DFT results

- decomposition of the SiN adsorbate to N and Si adatoms on iridium (111): rev-vdW-DF2 (remark: this method missed its lab check) activation energy from the adsorbed reactant 0.23 eV